First-principles data

According to MGGAC, Cs2F5NaNbO [#107] (remark: doubtful: the average over energy may be far from the value at the Fermi level itself, and can even change the other way) has an average DOS within approximately ±0.2 eV of the Fermi level of 0.549 states/eV per atom.